Calculated properties

GGA-PBEsol predicts that trigonal Co2Ni2Cu(10-10) in P-3m1 (6.4 Å film) has a density of states within about 0.2 eV of the Fermi level of 1.192 states/eV per atom, a spin polarisation near the Fermi level of -71.62 % and a largest spin moment on one atom of 1.927 μB.
r²SCAN gives the (110) surface of Zr5Ru4Ni in P4/mmm (9.1 Å film) a theoretical band gap of 0.00 eV.
mBEEF gives rhombohedral Zr4NbC5 in R-3m a density of states within about 0.4 eV of the Fermi level of 0.213 states/eV per atom.
r2SCAN+SOC predicts that Ta incorporated on the Nb sublattice (TaNb) (site 2 of 2) in trigonal Zr3Nb2MoN6 in P3m1 (1 in 8) has a density of states within about 0.4 eV of the Fermi level of 0.385 states/eV per atom.
GGA-PBEsol gives orthorhombic Ta2MoWIr6Co6 in Imm2 a formation energy of -0.33 eV per atom.
r2SCAN+SOC gives Zn substituting for As in a sheet of AsP (1 in 16) (remark: doubtful: it includes the strain energy of another functional's geometry) a substitution energy of 1.03 eV.
HSE12s predicts that rhombohedral Ag6AsPO8 in R3 has an onset of strong absorption (10 per μm) of 4.084 eV, a reflectance at 589 nm of 11.98 %, a refractive index at 589 nm of 2.059, an extinction coefficient at 589 nm of 0.005, a refractive index at 193 nm of 2.280 and an extinction coefficient at 193 nm of 0.653.
r2SCAN+SOC predicts that Si incorporated on the Al sublattice (SiAl) in rhombohedral Ta2NiAl3 in R-3m (1 in 12) has a substitution energy of -0.39 eV.
GGA-PBEsol gives Ag incorporated on the Cd sublattice (AgCd) in orthorhombic Cd2SnO4 in Pbam (1 in 8) a theoretical gap between filled and empty levels of 0.000 eV.
r²SCAN gives tetragonal Mg3Ru in I4/mmm a formation energy of 0.04 eV per atom.
SG4 gives Pt2AgGa in Fmmm a density of states within about 0.4 eV of the Fermi level of 0.273 states/eV per atom.
r2SCAN+rVV10 predicts that a neutral vacancy on the I sublattice (VI) (site 2 of 2) in monoclinic SnI2O6F2 in P2_1 (44-atom cell) has a net spin moment of the cell of 1 μB and a largest spin moment on one atom of 0.339 μB.
SevenNet-0 (machine-learned potential) gives CaMg4NbO6 in C2/m a formation energy of -2.39 eV per atom.
HSE predicts that triclinic Ir3Co4(010) in P-1 (10.4 Å film) has a density of states within about 0.2 eV of the Fermi level of 0.358 states/eV per atom.
GGA-PBEsol predicts that Ni incorporated on the In sublattice (NiIn) (6-fold site) in tetragonal In3S4 in I4_1/amd (1 in 12) has a substitution energy of -0.40 eV.
r2SCAN+rVV10+SOC predicts that hexagonal Y3Pt2AgIn3(10-10) in P-62m (20.0 Å film) has a theoretical band gap of 0.00 eV.